Simulation summary

1. CeLi2CsCl6 (R-3): DFT-HSE06 calculated electronic band gap 4.84 eV
2. Sr3BPO3 (P6_3/mmc), in the Ba3BPO3 lattice: DD-r2SCANH calculated electronic band gap 3.06 eV
3. K2CsBr3 (Immm), at 4 gigapascals: DFT-PBEsol calculated electronic band gap 4.57 eV
4. HfAgPtPd (Pmmm): DFT-HSE06 calculated electronic band gap 0.00 eV
5. PdNb5 (Cmmm): DFT-HSE06 calculated electronic band gap 0.00 eV
6. CsScGeBr6 (P312), +3% shear strain between [11-20] and [0001]: HISS+SOC calculated electronic band gap 4.29 eV
7. KNaIn2Si2 (P4mm): DFT-PBEsol calculated electronic band gap 0.00 eV
8. Sc2InN3 (I4/mmm): B3LYP calculated electronic band gap 2.04 eV
9. BiOsBa2O6 (R-3), +1.5% strain along [1-100], no Poisson relaxation: DFT-HSE06 (remark: not the ground state) calculated electronic band gap 2.13 eV
10. stannite InZn2CuS4, uniaxially strained by +2.4% along [110]: WC calculated electronic band gap 0.61 eV
11. AgCa (Cmcm): optB88-vdW calculated electronic band gap 0.00 eV
12. NbHfAgO5 (C2/c), in the AgHfVO5 lattice: evGW@r2SCAN calculated electronic band gap 4.29 eV
13. BeAt2 (C2/c): HSE06+D3 calculated electronic band gap 4.24 eV
14. In2Bi3AgAu2 (C222): DFT-HSE06 calculated electronic band gap 0.00 eV
15. ordered Sc0.25In0.25Al0.5N (P-4m2), at 10 gigapascals: DD-r2SCANH calculated electronic band gap 3.82 eV
16. ZrWSi2 (P2_1/m), in the WTiSi2 lattice: HSE12s calculated electronic band gap 0.00 eV